{"compound": "bare monoclinic-phase HfO2 (-111) substrate", "system": "O atom (bonded to Mo) of intact adsorbed MoO2Cl2, adsorbed at a surface density of 0.76 × 10¹⁴ per cm²", "method": "HSE06 ΔSCF on r2SCAN+rVV10 geometries", "remark": "its lab check passed, but had no case like this", "O 1s binding energy (referenced to the vacuum level of the adsorbate-free surface, calibrated to one measured line) [eV]": 536.29, "O 1s binding energy shift relative to the substrate peak [eV]": 0.81}